Computed values

At the rev-vdW-DF2 level, the reaction CoCp(CO)2* → CoCp(CO)* + CO* on Al/Co-terminated CoAl(110) (remark: this method puts whole depositions too far uphill; the program warned about an electronic state) shows a reaction energy relative to isolated adsorbed species, without coadsorbate interactions of -0.75 eV.